Simulation summary

formula	symmetry	case	method	remark	result
In2Se3 (indium(III) selenide)	No. 9	Br(Se), site 4a: 0.12 0.42 0.35	r2SCAN+rVV10 with HSE06 band edges	-	transition level ε(+1/0) measured from the VBM 1.46 eV; transition level ε(+1/0) measured down from the CBM 0.02 eV
β-gallium(III) oxide	No. 12	C(O)–Al(Ga) pair	PBE0	Al_Ga–C_O(+4) has rearranged away from the named sites; Al_Ga–C_O(+2) has rearranged away from the named sites; the host may rearrange around Al_Ga–C_O(+2)	transition level ε(+4/+2) measured from the VBM 2.70 eV
Ba4 Sb4 Ti1	No. 137	K(Ba)	r2SCAN+rVV10 with HSE06 band edges	-	transition level ε(0/−1) measured from the VBM 0.12 eV; transition level ε(0/−1) measured down from the CBM 0.97 eV
Pb6B10O21	P-1	interstitial H	r2SCAN with HSE06 band edges	-	transition level ε(+1/−1) measured from the VBM 2.86 eV; transition level ε(+1/−1) measured down from the CBM 1.50 eV
1T-platinum disulfide	-	Va(Pt)	r2SCAN+rVV10 with HSE06 band edges	-	transition level ε(+2/0) measured from the VBM 0.07 eV; transition level ε(+2/0) measured down from the CBM 1.15 eV; transition level ε(0/−1) measured from the VBM 0.83 eV; transition level ε(0/−1) measured down from the CBM 0.39 eV; transition level ε(−1/−2) measured from the VBM 0.84 eV; transition level ε(−1/−2) measured down from the CBM 0.38 eV
monoclinic zirconium dioxide	No. 14	Va(O)–Sr(Zr) pair	HSE06	-	transition level ε(0/−1) measured from the VBM 4.30 eV; transition level ε(0/−1) measured down from the CBM 0.91 eV; transition level ε(−1/−2) measured from the VBM 4.82 eV; transition level ε(−1/−2) measured down from the CBM 0.39 eV
As2 Ba1 Sr2	No. 164	Va(As)	r2SCAN+rVV10 with HSE06 band edges	further charges may be stable	transition level ε(+2/+1) measured from the VBM 0.98 eV; transition level ε(+2/+1) measured down from the CBM 1.05 eV
SrSeO3 (strontium selenite)	No. 11	Va(O), site multiplicity 2, Wyckoff letter e, coordinates 0.83 0.25 0.89	r2SCAN with HSE06 band edges	further charges may be stable	transition level ε(+2/+1) measured from the VBM 1.45 eV; transition level ε(+2/+1) measured down from the CBM 3.70 eV; transition level ε(+1/0) measured from the VBM 1.96 eV; transition level ε(+1/0) measured down from the CBM 3.19 eV